Computed values

| formula | case | method | Bader charge of the reacting Cl atom at the transition state [e] | Bader charge of the reacting As atom at the transition state [e] | Bader charge of the reacting H atom at the transition state [e] |
|---|---|---|---|---|---|
| otherwise clean GaSb(110) | reaction AsH3(g) + Cl* → AsH2* + HCl(g) (exchange with a surface group; the molecule's H atom bonds to the surface group's Cl atom, and the rest of the molecule stays on the surface) at a surface Ga atom, a neighbouring Sb bears H, 1.58 nm² cell | r²SCAN+rVV10 | -0.35 | 0.23 | 0.34 |